DFT results

formula & symmetry & system & functional & result \\
\hline
wurtzite AlN & P63mc & Ge on Al's site next to Mg on Al's site, charge +1, spin 1/2, about Cs symmetry, nucleus: N with 4 Al at 1.89 to 1.90 Å, 2.9 Å from the atom with the most spin, mean of 2 alike & hybrid DFT (HSE06) & isotropic hyperfine parameter A_iso of ¹⁴N 2.46 MHz; axial part b of the ¹⁴N hyperfine interaction (A∥ = a_iso + 2b) 3.31 MHz; ¹⁴N NQCC 0.39 MHz; electric field gradient asymmetry parameter 0.16; net unpaired spin inside the atomic Voronoi polyhedron 0.059 electrons; local s-channel spin population (PAW-sphere projection) 0.002 electrons \\
BN (boron nitride) & F-43m, No. 216 & carbon–oxygen complex (CB–ON), charge +1, spin 1/2, about C3v symmetry, nucleus: N with 4 B at 1.54 to 1.56 Å, 3.72 Å from the atom with the most spin, mean of 3 alike & PBEsol on HSE06 geometries & isotropic hyperfine parameter A_iso of ¹⁴N 5.06 MHz; axial part b of the ¹⁴N hyperfine interaction (A∥ = a_iso + 2b) 0.47 MHz; ¹⁴N NQCC 0.09 MHz; net unpaired spin inside the atomic Voronoi polyhedron 0.008 electrons \\